| Formula | Case | Method | Remark | Result |
|---|---|---|---|---|
| wurtzite-structure GaN with 41.7% of its cation sites occupied by Gd | stress-free, one quasi-random Ga28Gd20N48 cell, single domain | r²SCAN | not checked against measurements | piezoelectric stress constant e33 1.60 C/m²; piezoelectric stress constant e31 -0.58 C/m²; piezoelectric stress constant e15 -0.34 C/m²; e31,f -1.49 C/m² |
| wurtzite Al₀.₆₇Sc₀.₃₃N doped with Mg on 18.8% of cation sites and charge-compensated by vacancies on 6.25% of the N sites | stress-free, one quasi-random Al23Sc16Mg9N45 cell, single domain | HSE | not checked against measurements | piezoelectric stress constant e33 3.29 C/m²; piezoelectric stress constant e31 -0.44 C/m²; piezoelectric stress constant e15 -0.16 C/m²; e31,f -3.49 C/m² |
| wurtzite-structure AlN containing 8.33 at.% zinc and 8.33 at.% zirconium relative to total cations | (0001) film at +2% biaxial strain, one quasi-random Al40Zn4Zr4N48 cell, single domain | r²SCAN | not checked against measurements | piezoelectric stress constant e33 2.16 C/m²; piezoelectric stress constant e31 -0.50 C/m²; piezoelectric stress constant e15 -0.18 C/m²; e31,f -1.37 C/m² |
| polar o-ZrO₂ with 6.25% of the cations replaced by Sc and 1.56% of the O sites left vacant as compensation | (001) film at +2% biaxial strain, one quasi-random Zr30Sc2O63 cell, single domain, axis 1 the long one and 3 along the polarization as counted from fluorite | r²SCAN | not checked against measurements | piezoelectric stress constant e33 -1.95 C/m²; piezoelectric stress constant e31 -3.13 C/m²; piezoelectric stress constant e32 -2.08 C/m²; piezoelectric stress constant e15 -0.57 C/m²; piezoelectric stress constant e24 0.51 C/m² |
| wurtzite-structure AlN containing 16.7 at.% zinc and 16.7 at.% titanium relative to total cations | (0001) film at -2% biaxial strain, one quasi-random Al32Zn8Ti8N48 cell, single domain | DFT-LDA | not checked against measurements | piezoelectric stress constant e33 1.25 C/m²; piezoelectric stress constant e31 -0.72 C/m²; piezoelectric stress constant e15 -0.41 C/m²; e31,f -1.20 C/m² |
| wurtzite-structure AlN containing 16.7 at.% magnesium and 16.7 at.% silicon relative to total cations | (0001) film at +2% biaxial strain, one quasi-random Al32Mg8Si8N48 cell, single domain | DFT-LDA | not checked against measurements | piezoelectric stress constant e33 2.02 C/m²; piezoelectric stress constant e31 -0.53 C/m²; piezoelectric stress constant e15 -0.22 C/m²; e31,f -1.32 C/m² |
| wurtzite-structure GaN with 41.7% of its cation sites occupied by Sc | (0001) film at -2% biaxial strain, one quasi-random Ga28Sc20N48 cell, single domain | DFT-LDA | not checked against measurements | piezoelectric stress constant e33 1.30 C/m²; piezoelectric stress constant e31 -0.64 C/m²; piezoelectric stress constant e15 -0.38 C/m²; e31,f -1.36 C/m² |
| cation–anion codoped Pca2₁ ZrO₂ (La on 12.5% of cation sites, F on 6.25% of anion sites) | stress-free, one quasi-random Zr28La4O60F4 cell, single domain, axis 1 the long one and 3 along the polarization as counted from fluorite | r²SCAN | not checked against measurements | piezoelectric stress constant e33 -1.28 C/m²; piezoelectric stress constant e31 -1.93 C/m²; piezoelectric stress constant e32 -1.43 C/m²; piezoelectric stress constant e15 -0.30 C/m²; piezoelectric stress constant e24 0.60 C/m² |
| wurtzite-structure ZnO containing 4.17 at.% lithium and 4.17 at.% indium relative to total cations | stress-free, one quasi-random Zn44Li2In2O48 cell, single domain | DFT-LDA | not checked against measurements | piezoelectric stress constant e33 1.39 C/m²; piezoelectric stress constant e31 -0.70 C/m²; piezoelectric stress constant e15 -0.54 C/m²; e31,f -1.44 C/m² |
| wurtzite-structure AlN with 25% of its cation sites occupied by Sb | stress-free, one quasi-random Al36Sb12N48 cell, single domain | r²SCAN | not checked against measurements | piezoelectric stress constant e33 0.13 C/m²; piezoelectric stress constant e31 0.30 C/m²; piezoelectric stress constant e15 -0.16 C/m²; e31,f 0.25 C/m² |
| wurtzite-structure Al₀.₇₅Sc₀.₂₅N with 8.33% of its cation sites occupied by Y | (0001) film at 0% biaxial strain, one quasi-random Al32Sc12Y4N48 cell, single domain | GGA-PBEsol | not checked against measurements | piezoelectric stress constant e33 2.53 C/m²; piezoelectric stress constant e31 -0.76 C/m²; piezoelectric stress constant e15 -0.31 C/m²; e31,f -2.36 C/m² |
| cation-codoped polar orthorhombic ZrO₂ containing La (6.25% of cation sites) and Nb (6.25% of cation sites) | (001) film at -2% biaxial strain, one quasi-random Zr28La2Nb2O64 cell, single domain, axis 1 the long one and 3 along the polarization as counted from fluorite | r²SCAN+rVV10 | not checked against measurements | piezoelectric stress constant e33 -1.32 C/m²; piezoelectric stress constant e31 -1.07 C/m²; piezoelectric stress constant e32 -1.92 C/m²; piezoelectric stress constant e15 -0.06 C/m²; piezoelectric stress constant e24 1.00 C/m² |